First-principles data

formula & space group & functional & resistivity–mean free path product along the worst axis [×10⁻¹⁶ Ω m²] \\
\hline
strontium yttrium gold germanide SrYAu$_2$Ge$_2$ & No. 164 & r²SCAN & 47.5 \\